DFT results

1. ordered Sn$_{1.5}$Ge$_{0.5}$SiN$_4$ (R3m, No. 160), As$_{\mathrm{N}}$ defect (next to 2 Si and 2 Sn), 1 in 16: PBEsol calculated gap between the highest occupied and lowest unoccupied levels 0.000 eV
2. Mn$_2$CoAl (F-43m, No. 216), Au$_{\mathrm{Co}}$ defect, 12.5% Au: PBEsol0 calculated gap between the highest occupied and lowest unoccupied levels 0.000 eV, total spin moment per cell 66 Bohr magnetons, highest spin moment of any atom 3.844 Bohr magnetons
3. Hg2GeSiAs4 (I-4), Au substituting for Hg (site 1 of 2), 1 in 8: r2SCAN calculated gap between the highest occupied and lowest unoccupied levels 0.000 eV
4. Pd3ZnO6 (Cmmm), neutral Pd vacancy (4-fold site), 40-atom cell: r2SCAN50 calculated gap between the highest occupied and lowest unoccupied levels 3.404 eV, total spin moment per cell 2 Bohr magnetons, highest spin moment of any atom 0.597 Bohr magnetons
5. GaAl$_5$As$_4$Sb$_2$ (P3m1, No. 156), Zn$_{\mathrm{Al}}$ defect (site 2 of 5), 1 in 20: HSE06 calculated gap between the highest occupied and lowest unoccupied levels 0.000 eV
6. NiTaO$_4$ (I4$_1$md, No. 109), neutral V$_{\mathrm{O}}$ defect (next to 2 Ni and 1 Ta), 36-atom cell: HSE06 (remark: doubtful: the run may have ended in a false, metastable or unconverged electronic or spin state) calculated gap between the highest occupied and lowest unoccupied levels 0.000 eV
7. Ca$_2$Nb$_2$O$_7$ (Fd-3m, No. 227), Ru$_{\mathrm{Ca}}$ defect, 1 in 8: r2SCAN calculated gap between the highest occupied and lowest unoccupied levels 0.361 eV
8. WMo2S5Te (P3m1), neutral S vacancy (site 1 of 5), 36-atom cell: HSE06 calculated gap between the highest occupied and lowest unoccupied levels 0.000 eV
9. wurtzite InAs, Ir$_{\mathrm{In}}$ defect, 1 in 18: PBEsol calculated gap between the highest occupied and lowest unoccupied levels 0.000 eV
10. Sn5Ge11 (P-4m2), neutral Sn vacancy (site 3 of 3), 32-atom cell: AM05 calculated gap between the highest occupied and lowest unoccupied levels 0.000 eV
11. zinc-blende SiGe (F-43m), Au substituting for Si, 25% Au: HSE06 calculated gap between the highest occupied and lowest unoccupied levels 0.000 eV
12. BiTe (P-3m1, No. 164), Y$_{\mathrm{Bi}}$ defect (site 3 of 3), 1 in 18: rev-vdW-DF2 calculated gap between the highest occupied and lowest unoccupied levels 0.000 eV
13. ordered W$_{0.8}$Mo$_{0.2}$S$_{1.2}$Te$_{0.8}$, Br$_{\mathrm{S}}$ defect (site 2 of 6) in a sheet, 1 in 18: PBEsol calculated gap between the highest occupied and lowest unoccupied levels 0.000 eV
14. LiSrBO$_3$ (P2$_1$/c, No. 14), Ge$_{\mathrm{B}}$ defect, 1 in 4: DD-PBE0 calculated gap between the highest occupied and lowest unoccupied levels 3.775 eV, total spin moment per cell 1 Bohr magnetons, highest spin moment of any atom 0.278 Bohr magnetons
15. Sr$_2$ScSbO$_6$ (I4/m, No. 87), neutral Sb$_{\mathrm{Sr}}$ defect, 30-atom cell: LC-ωPBE calculated gap between the highest occupied and lowest unoccupied levels 6.469 eV, total spin moment per cell 1 Bohr magnetons, highest spin moment of any atom 0.247 Bohr magnetons
16. MgAg2SiSSe3 (Cm), Br substituting for Se (site 1 of 2), 1 in 12: PBEsol calculated gap between the highest occupied and lowest unoccupied levels 0.000 eV